DFT results

compound; space group; functional; ΔEf [eV per atom]
ordered In0.6Al0.4P0.2Sb0.8; R3m; GGA-PBEsol; -0.10